[r²SCAN] Y3SiN4F (space group P63mc), (11-20) surface: surface energy γ = 1.49 J m-2